Simulation summary

Formula & Case & Functional & Remark & Result \\
\hline
SiOC(CF3)(CHC(CF3)(O)) adsorbed on Rh(211) & - & r2SCAN+rVV10//rev-vdW-DF2 & the same calculation in rev-vdW-DF2 missed its lab check; the slab's lower magnetic state isn't used & formation energy relative to H2O(g), CH4(g), SiH4(g), HF(g) and H2(g) 5.29 eV \\
NiH(tmeda)Cl adsorbed on Ni(111) & tmeda: tetramethylethylenediamine & r2SCAN+rVV10//rev-vdW-DF2 & the same calculation in rev-vdW-DF2 missed its lab check; some starts fell apart, so it may be short-lived & energy of formation from Ni(s), CH4(g), NH3(g), HCl(g) and H2(g) 2.71 eV \\
Sc(cyclo[C(CH2)CHCHCHCH]) adsorbed on Al/Sc-terminated Al3Sc(111) precovered with 12.1 N per nm² & periodic surface cell of 1.16 square nanometres & RPBE//rev-vdW-DF2 & the same calculation in rev-vdW-DF2 missed its lab check on clean surfaces; the surface itself rearranges; the layer rearranges into a lower form than its reference; may include a further rebuilding of the surface & formation energy relative to Sc(s), CH4(g) and H2(g) 4.30 eV; change in adsorbate binding energy from the clean surface (positive = weakened, negative = strengthened) -1.91 eV \\
HfNI2* on Hf/N-terminated HfN(100) & - & r2SCAN+rVV10//rev-vdW-DF2 & the same calculation in rev-vdW-DF2 missed its lab check; the program warned about an electronic state & formation energy relative to Hf(s), HI(g), NH3(g) and H2(g) -6.15 eV \\